At the CCSD(T)//ωB97X-D3(BJ) level, the gas-phase DEA reaction TeO2Cl2 + e⁻ → TeO2Cl⁻ + Cl (remark: not checked against measurements) shows a thermodynamic energy threshold E_thr at 0 K of -2.18 eV.
According to PBE0-D3(BJ)//ωB97X-D3(BJ), B⁻ formation from gaseous B(CO) by electron attachment with loss of neutral CO (remark: not checked against measurements) has a thermodynamic energy threshold E_thr at 0 K of 1.16 eV.
At the B2GP-PLYP-D3(BJ)//ωB97X-D3(BJ) level, the gas-phase dissociative ionization e⁻ + GaHEt → GaH⁺ + C2H5 + 2 e⁻ (remark: not checked against measurements) shows a thermodynamic energy threshold E_thr at 0 K of 9.64 eV.
At the ωB97M-V//ωB97X-D3(BJ) level, the process GaI3(g) + e⁻ → GaI2(g) + I⁺(g) + 2e⁻ (remark: not checked against measurements) shows a thermodynamic energy threshold E_thr at 0 K of 13.00 eV.
At the PBE0-D3(BJ)//ωB97X-D3(BJ) level, the reaction AlH(OSiH3)(g) + e⁻ → AlH⁺(g) + SiH3O⁻(g) + e⁻ (remark: not checked against measurements) shows a thermodynamic energy threshold E_thr at 0 K of 9.35 eV.
At the B2GP-PLYP-D3(BJ)//ωB97X-D3(BJ) level, the process SbOCl3(g) + e⁻ → SbCl3(g) + O⁺(g) + 2e⁻ (remark: not checked against measurements) shows a thermodynamic energy threshold E_thr at 0 K of 15.93 eV.
According to PBE0-D3(BJ)//ωB97X-D3(BJ), the process VH3(g) + e⁻ → VH2(g) + H⁺(g) + 2e⁻ (remark: not checked against measurements) has a thermodynamic energy threshold E_thr at 0 K of 15.76 eV.
According to PBE0-D3(BJ)//ωB97X-D3(BJ), the gas-phase ion-pair dissociation e⁻ + FeO(OH)2 → Fe(OH)2⁺ + O⁻ + e⁻ (remark: not checked against measurements; the double hybrid and the other functionals disagree) has a thermodynamic energy threshold E_thr at 0 K of 10.36 eV.
At the r²SCAN-D4//ωB97X-D3(BJ) level, the gas-phase dissociative ionization e⁻ + Ga(EtCp)Me → GaMe + EtCp⁺ + 2 e⁻ (remark: not checked against measurements; a ground state's spin is unsure) shows a thermodynamic energy threshold E_thr at 0 K of 9.04 eV.
According to B2GP-PLYP-D3(BJ)//ωB97X-D3(BJ), the gas-phase dissociative electron attachment e⁻ + InMe(NHMe) → In(NHMe)⁻ + CH3 (remark: not checked against measurements) has a thermodynamic energy threshold E_thr at 0 K of 0.67 eV.
According to CCSD(T)//ωB97X-D3(BJ), the gas-phase dissociative electron attachment e⁻ + PH2(OtBu) → PH(OtBu)⁻ + H (remark: not checked against measurements) has a thermodynamic energy threshold E_thr at 0 K of 2.41 eV.
At the r²SCAN-D4//ωB97X-D3(BJ) level, the gas-phase dissociative ionization e⁻ + SiF3O → SiOF2 + F⁺ + 2 e⁻ (remark: not checked against measurements) shows a thermodynamic energy threshold E_thr at 0 K of 21.82 eV.
According to ωB97M-V//ωB97X-D3(BJ), the gas-phase dissociative electron attachment e⁻ + ZrF4(PMe3) → ZrF3(PMe3) + F⁻ (remark: not checked against measurements) has a thermodynamic energy threshold E_thr at 0 K of 3.35 eV.
At the B2GP-PLYP-D3(BJ)//ωB97X-D3(BJ) level, the gas-phase ion-pair dissociation e⁻ + LaCl2(SH) → LaCl(SH)⁺ + Cl⁻ + e⁻ (remark: not checked against measurements) shows a thermodynamic energy threshold E_thr at 0 K of 7.51 eV.
At the PBE0-D3(BJ)//ωB97X-D3(BJ) level, the gas-phase ion-pair formation e⁻ + MgBr(NH2) → MgBr⁺ + NH2⁻ + e⁻ (remark: not checked against measurements) shows a thermodynamic energy threshold E_thr at 0 K of 10.49 eV.
At the r²SCAN-D4//ωB97X-D3(BJ) level, the gas-phase negative-ion formation process TaO + e⁻ → O + Ta⁻ (remark: not checked against measurements; includes a large, rough spin-orbit shift; an atom's spin-orbit lowering may be too small) shows a thermodynamic energy threshold E_thr at 0 K of 7.93 eV.